First-principles data

Task: estimate the r²SCAN result for a neutral vacancy on the gold sublattice (site 7 of 7) in Au₁₁PtSr [P1̄] (26-atom cell).
Answer: average outward displacement of the defect's nearest neighbors -0.030 Å and greatest distance moved by any host atom 0.194 Å

Q: What does r²SCAN give for a neutral vacancy on the zirconium sublattice in NbZrCN [P3m1] (36-atom cell)?
A: The average outward displacement of the defect's nearest neighbors is 0.081 Å and the greatest distance moved by any host atom is 0.104 Å.

Q: What does r²SCAN give for a neutral vacancy on the nickel sublattice (site 2 of 5) in Ni₅Pt₂Co₂Fe₃ [Pmm2] (48-atom cell)?
A: The average outward displacement of the defect's nearest neighbors is -0.020 Å and the greatest distance moved by any host atom is 0.088 Å.

Q: What does r²SCAN give for a neutral vacancy on the nitrogen sublattice (next to 1 Hf and 5 Ti) in NbTi₄HfN₆ [Pm] (24-atom cell)?
A: The average outward displacement of the defect's nearest neighbors is 0.056 Å and the greatest distance moved by any host atom is 0.108 Å.

Q: What does r²SCAN give for a neutral O vacancy (next to 3 Si) in GeSiO4 [Pmmm] (48-atom cell)?
A: The average outward displacement of the defect's nearest neighbors is 0.038 Å and the greatest distance moved by any host atom is 0.229 Å.

Q: What does r²SCAN give for a neutral vacancy on the zinc sublattice (site 5 of 6) in Zn₆MgO₇ [R3m] (42-atom cell)?
A: The average outward displacement of the defect's nearest neighbors is 0.232 Å and the greatest distance moved by any host atom is 0.255 Å.

Q: What does r²SCAN give for a neutral vacancy on the oxygen sublattice in Nb₄SrLi₃O₁₂ [Im3̄] (40-atom cell)?
A: The average outward displacement of the defect's nearest neighbors is 0.096 Å and the greatest distance moved by any host atom is 0.197 Å.

Q: What does r²SCAN give for a neutral vacancy on the selenium sublattice (next to 3 In and 1 Mg) in In₅MgSe₈ [I4̄m2] (28-atom cell)?
A: The average outward displacement of the defect's nearest neighbors is -0.110 Å and the greatest distance moved by any host atom is 0.599 Å.

Q: What does r²SCAN give for a neutral vacancy on the nickel sublattice in Ni₂IrGe [P4/mmm] (32-atom cell)?
A: The average outward displacement of the defect's nearest neighbors is -0.028 Å and the greatest distance moved by any host atom is 0.061 Å.

Task: estimate the r²SCAN result for a neutral Te vacancy in ScTe [P4/nmm] (32-atom cell).
Answer: average outward displacement of the defect's nearest neighbors -0.133 Å and greatest distance moved by any host atom 0.336 Å

Task: estimate the r²SCAN+rVV10 result for a neutral molybdenum antisite on the selenium site (site 2 of 7) in Mo₃TiSe₇Te [P1] (24-atom cell) (remark: doubtful: the cells may differ in a second way, such as a distortion that only some of them made, so their differences needn't come from the stated change).
Answer: average outward displacement of the defect's nearest neighbors -0.016 Å and greatest distance moved by any host atom 0.996 Å

Q: What does r²SCAN give for a neutral F vacancy (1-fold site) in PdTl2F5 [P4/mmm] (32-atom cell)?
A: The average outward displacement of the defect's nearest neighbors is -0.188 Å and the greatest distance moved by any host atom is 0.339 Å.

Task: estimate the r²SCAN result for a neutral As vacancy (site 3 of 3) in La2Pd3AuAs4 [P-4m2] (30-atom cell).
Answer: average outward displacement of the defect's nearest neighbors -0.393 Å and greatest distance moved by any host atom 1.147 Å

Task: estimate the r²SCAN result for a neutral vacancy on the iridium sublattice in IrNb₂Si₂ [C2/m] (30-atom cell).
Answer: average outward displacement of the defect's nearest neighbors -0.215 Å and greatest distance moved by any host atom 0.268 Å

Q: What does r²SCAN give for a neutral Zn vacancy (site 1 of 2) in Hf4CuZn3 [P4/mmm] (32-atom cell)?
A: The average outward displacement of the defect's nearest neighbors is -0.077 Å and the greatest distance moved by any host atom is 0.085 Å.

Q: What does r²SCAN give for a neutral vacancy on the potassium sublattice (4-fold site) in BeK₄As₂ [R3̄m] (49-atom cell)?
A: The average outward displacement of the defect's nearest neighbors is 0.269 Å and the greatest distance moved by any host atom is 0.482 Å.